DFT results

With PBE, we obtain for the (10-10) surface of MgCaO2 [R-3m] (3.7 Å film) an IP of 3.98 eV.
With HSE06@PBE, we obtain for a sheet of In5GaSe6 [Cm] (2 layers) (remark: doubtful) an IP of 5.91 eV.
With PBEsol, we obtain for the (010) facet of Cd2MgSeTe2 [Cm, no. 8] (thickness t = 9.0 Å) an IP of 5.66 eV.
With PBE, we obtain for a two-dimensional structure of PtSnSSe3 [Pm, no. 6] (1L) (remark: doubtful) an IP of 5.34 eV.